1. BaK4Np3O12 (Im-3m): r2SCAN+U nearest neighbours (Np–O) 1.88 Å, nearest neighbours (Ba–O) 2.50 Å, nearest neighbours (K–O) 3.10 Å
2. GeNi2S3 (Cc): r2SCAN nearest neighbours (Ni–S) 2.18 Å, nearest neighbours (Ge–S) 2.28 Å
3. AgAl4Zn7 (P-3m1): r2SCAN nearest neighbours (Zn–Zn) 2.65 Å, nearest neighbours (Zn–Al) 2.71 Å, nearest neighbours (Ag–Zn) 2.75 Å
4. CeCs3F6 (Fm-3m): r2SCAN+U nearest neighbours (Ce–F) 2.29 Å, nearest neighbours (Cs–F) 2.80 Å
5. C2GaMo4Si (P-6m2): r2SCAN nearest neighbours (Mo–C) 2.10 Å, nearest neighbours (Mo–Si) 2.59 Å, nearest neighbours (Mo–Ga) 2.78 Å
6. I2SSb2Se (Pm): r2SCAN+rVV10 nearest neighbours (Sb–S) 2.47 Å, nearest neighbours (Sb–Se) 2.60 Å, nearest neighbours (Sb–I) 3.12 Å
7. VSi2 (vanadium disilicide) (I4/mmm): r2SCAN nearest neighbours (V–Si) 2.55 Å
8. Bi3CaPd4Sr2 (P-4m2): r2SCAN+rVV10 nearest neighbours (Pd–Bi) 2.67 Å, nearest neighbours (Ca–Pd) 2.84 Å, nearest neighbours (Sr–Pd) 3.47 Å
9. Ca2Pt7Si12 (P-3): r2SCAN nearest neighbours (Pt–Si) 2.43 Å, nearest neighbours (Ca–Si) 3.08 Å
10. Br5FRb2Re (I4mm): r2SCAN+rVV10 nearest neighbours (Re–F) 1.95 Å, nearest neighbours (Re–Br) 2.50 Å, nearest neighbours (Rb–Br) 3.62 Å
11. MgHfZrAg (P4mm): r2SCAN nearest neighbours (Mg–Ag) 2.84 Å, nearest neighbours (Hf–Ag) 2.99 Å, nearest neighbours (Hf–Zr) 3.08 Å
12. Ba2GaPPd6 (R-3m): r2SCAN nearest neighbours (Pd–P) 2.36 Å, nearest neighbours (Pd–Ga) 2.52 Å, nearest neighbours (Ba–Pd) 3.34 Å